First-principles data

r2SCAN-L run on ZnMg5STe5 (P3m1) finished: calculated smallest valence-to-conduction band gap at the same k-point = 1.891 eV
PET-OMat-S+D3(BJ) (machine-learned potential) run on SnGa2CdAs4 (I-42m) finished: B0 = 60 GPa